Calculated properties

* gaseous CH2I, name: iodomethyl radical: ωB97M-V//ωB97X-D3(BJ) (remark: not checked against measurements) vertical ionization energy 8.40 eV, vertical electron affinity 0.49 eV, adiabatic electron affinity 1.12 eV, anion vertical detachment energy 1.98 eV
* gaseous ZrF4, name: zirconium tetrafluoride: r2SCAN-D4//ωB97X-D3(BJ) vertical ionization energy 13.85 eV
* gaseous PtMe2, name: dimethylplatinum: r2SCAN-D4//ωB97X-D3(BJ) (remark: not checked against measurements) vertical ionization energy 8.38 eV, adiabatic ionization energy 8.35 eV, adiabatic electron affinity 0.86 eV, anion vertical detachment energy 1.83 eV
* gaseous WHCl, name: chlorohydridotungsten: PBE0-D3(BJ)//ωB97X-D3(BJ) (remark: not checked against measurements) vertical ionization energy 8.41 eV, adiabatic ionization energy 8.22 eV, vertical electron affinity 0.99 eV, adiabatic electron affinity 1.42 eV, anion vertical detachment energy 2.07 eV
* gaseous (SiH3)2O, name: disiloxane: CCSD(T)//ωB97X-D3(BJ) (remark: not checked against measurements) vertical ionization energy 11.40 eV, adiabatic ionization energy 10.82 eV
* gaseous GaHCl2, name: dichlorohydridogallium: B2GP-PLYP-D3(BJ)//ωB97X-D3(BJ) vertical ionization energy 11.65 eV
* gaseous GaMe2(nPr), name: dimethyl(propyl)gallium: PBE0-D3(BJ)//ωB97X-D3(BJ) vertical ionization energy 8.81 eV
* gaseous Ta(NEt2)3, name: tris(diethylamido)tantalum: PBE0-D3(BJ)//ωB97X-D3(BJ) (remark: not checked against measurements) vertical ionization energy 4.68 eV, adiabatic ionization energy 4.48 eV
* gaseous SiEt3Cl, name: chlorotriethylsilane: B2GP-PLYP-D3(BJ)//ωB97X-D3(BJ) (remark: not checked against measurements) vertical ionization energy 9.89 eV, adiabatic ionization energy 9.06 eV
* gaseous Hf(NEt2)4, name: tetrakis(diethylamido)hafnium: r2SCAN-D4//ωB97X-D3(BJ) (remark: not checked against measurements) vertical ionization energy 6.41 eV, adiabatic ionization energy 6.41 eV
* gaseous CH2tBu, name: neopentyl radical: r2SCAN-D4//ωB97X-D3(BJ) (remark: not checked against measurements) vertical ionization energy 8.29 eV, adiabatic ionization energy (the cation is rearranged) 6.47 eV, anion vertical detachment energy 0.37 eV
* gaseous SiCl2(OSiH3), name: dichloro(siloxo)silicon: r2SCAN-D4//ωB97X-D3(BJ) (remark: not checked against measurements) vertical ionization energy 8.86 eV, adiabatic ionization energy 7.43 eV, vertical electron affinity 1.38 eV, adiabatic electron affinity 2.46 eV, anion vertical detachment energy 3.44 eV
* gaseous OsCp2, name: bis(cyclopentadienyl)osmium: r2SCAN-D4//ωB97X-D3(BJ) vertical ionization energy 7.00 eV
* gaseous SbH2(SiMe3), name: dihydrido(trimethylsilyl)antimony: B2GP-PLYP-D3(BJ)//ωB97X-D3(BJ) (remark: not checked against measurements) vertical ionization energy 8.46 eV, adiabatic ionization energy 7.80 eV
* gaseous ZrCl3(NEt2), name: trichloro(diethylamido)zirconium: ωB97M-V//ωB97X-D3(BJ) (remark: not checked against measurements) vertical ionization energy 9.05 eV, adiabatic ionization energy 8.34 eV, vertical electron affinity 0.43 eV, adiabatic electron affinity 1.12 eV, anion vertical detachment energy 1.64 eV
* gaseous InMe(Me-amd), name: (N,N'-dimethylacetamidinato)(methyl)indium: ωB97M-V//ωB97X-D3(BJ) (remark: not checked against measurements) vertical ionization energy 6.48 eV, adiabatic ionization energy 5.38 eV, vertical electron affinity 0.63 eV, adiabatic electron affinity 1.21 eV, anion vertical detachment energy 1.57 eV
* gaseous ScCl3(NCMe), name: (acetonitrile)trichloroscandium: ωB97M-V//ωB97X-D3(BJ) (remark: not checked against measurements) vertical ionization energy 10.61 eV, adiabatic ionization energy 9.77 eV, vertical electron affinity 0.19 eV, adiabatic electron affinity 1.31 eV, anion vertical detachment energy 2.84 eV
* gaseous TMCTS, name: 2,4,6,8-tetramethylcyclotetrasiloxane: r2SCAN-D4//ωB97X-D3(BJ) (remark: this method's mean absolute error is over its lab check's limit) vertical ionization energy 9.10 eV
* gaseous AcOMe, name: methyl acetate: CCSD(T)//ωB97X-D3(BJ) vertical ionization energy 10.59 eV, adiabatic ionization energy 10.20 eV
* gaseous GeClBr, name: bromochlorogermylene: ωB97M-V//ωB97X-D3(BJ) vertical ionization energy 10.14 eV
* gaseous W(NtBu)(NMe2), name: (tert-butylimido)(dimethylamido)tungsten: PBE0-D3(BJ)//ωB97X-D3(BJ) (remark: not checked against measurements; a ground state's spin is unsure) vertical ionization energy 6.84 eV, adiabatic ionization energy 6.16 eV, vertical electron affinity 0.81 eV, adiabatic electron affinity 0.89 eV, anion vertical detachment energy 0.94 eV
* gaseous HSCH2CH2SH, name: 1,2-ethanedithiol: ωB97M-V//ωB97X-D3(BJ) vertical ionization energy 9.31 eV, adiabatic ionization energy 8.54 eV
* gaseous TiCp2Cl2, name: dichlorobis(cyclopentadienyl)titanium: PBE0-D3(BJ)//ωB97X-D3(BJ) (remark: not checked against measurements) vertical ionization energy 8.18 eV, adiabatic ionization energy 7.97 eV, vertical electron affinity 1.43 eV, adiabatic electron affinity 1.85 eV, anion vertical detachment energy 2.04 eV
* gaseous Ta(NMe2)5, name: pentakis(dimethylamido)tantalum (PDMAT): ωB97M-V//ωB97X-D3(BJ) (remark: not checked against measurements) vertical ionization energy 7.14 eV, adiabatic ionization energy 6.26 eV
* gaseous HfF3Cl, name: chlorotrifluorohafnium: CCSD(T)//ωB97X-D3(BJ) (remark: not checked against measurements) vertical ionization energy 12.66 eV, adiabatic ionization energy 12.06 eV, adiabatic electron affinity 0.64 eV, anion vertical detachment energy 2.21 eV
* gaseous i-C3F7CN, name: heptafluoroisobutyronitrile: PBE0-D3(BJ)//ωB97X-D3(BJ) vertical ionization energy 12.96 eV
* gaseous NbMe3, name: trimethylniobium: ωB97M-V//ωB97X-D3(BJ) (remark: not checked against measurements) vertical ionization energy 6.95 eV, adiabatic ionization energy 6.40 eV, vertical electron affinity 0.37 eV, adiabatic electron affinity 0.71 eV, anion vertical detachment energy 0.90 eV
* gaseous TaOF2, name: difluorooxotantalum: ωB97M-V//ωB97X-D3(BJ) (remark: not checked against measurements) vertical ionization energy 9.52 eV, adiabatic ionization energy 9.01 eV, vertical electron affinity 1.82 eV, adiabatic electron affinity 1.84 eV, anion vertical detachment energy 1.93 eV
* gaseous RhClBr, name: bromochlororhodium: CCSD(T)//ωB97X-D3(BJ) (remark: not checked against measurements) vertical ionization energy 9.90 eV, vertical electron affinity 3.39 eV, adiabatic electron affinity 3.47 eV, anion vertical detachment energy 3.59 eV
* gaseous ZnCl(iPr-amd), name: chloro(N,N'-diisopropylacetamidinato)zinc: r2SCAN-D4//ωB97X-D3(BJ) (remark: not checked against measurements) vertical ionization energy 7.58 eV, adiabatic ionization energy 7.37 eV, adiabatic electron affinity 0.28 eV, anion vertical detachment energy 1.53 eV
* gaseous GaMe(NiPr2), name: (diisopropylamido)(methyl)gallium: r2SCAN-D4//ωB97X-D3(BJ) (remark: not checked against measurements) vertical ionization energy 7.06 eV, adiabatic ionization energy 5.47 eV, vertical electron affinity 0.67 eV, adiabatic electron affinity 1.18 eV, anion vertical detachment energy 1.46 eV
* gaseous SiCl3Br, name: bromotrichlorosilane: CCSD(T)//ωB97X-D3(BJ) vertical ionization energy 11.35 eV, adiabatic ionization energy 10.92 eV